Computed values

* CaLaCu2O4 [Pmma]: HSE06 magnetic moment per atom 0.00 μ_B/atom
* silver niobate [C2/c, no. 15]: r²SCAN formation enthalpy -1.98 eV/atom
* FeTa3O6F6 [R3m, no. 160]: r²SCAN+U+rVV10 bulk modulus K 74 GPa
* HgNiSe2 [I2_12_12_1, no. 24]: r²SCAN+rVV10 magnetic moment per atom 0.00 μ_B/atom
* Y2Mg2RuIr4Zn3 [Pm, no. 6]: r²SCAN (remark: the magnetic order is undecided) magnetic moment per atom 0.00 μ_B/atom
* Co2B6O9ClF2(NO3) [R3, no. 146]: r²SCAN+U+rVV10 calculated minimum direct band gap 3.08 eV
* Y3ScP4 [R-3m, no. 166]: r²SCAN volume per atom 21.9 Å³/atom
* Ag3ScZrTe5 [C2/m, no. 12]: r²SCAN+rVV10 ρ 6.89 g cm⁻³, formation energy with respect to competing phases 106 meV atom⁻¹, cohesive energy (E_coh) 3.83 eV/atom